Computed values

Formula	Method	dE_g/dT near 300 K (fixed lattice, r2SCAN phonons) [meV/K]
defect chalcopyrite cadmium gallium telluride	r2SCAN	-0.532